Computed values

Calculations on ScGa₃Al₂N₆ (P4̄m2, tetragonal) with HLE16 yield a mean electronic relative permittivity of 4.961, a long-wavelength refractive index (mean over directions) of 2.227 and a birefringence (extraordinary less ordinary index) of 0.012.